crystal	functional	computed band gap [eV]
2H-LiNbSe₂	hybrid DFT (HSE06)	1.01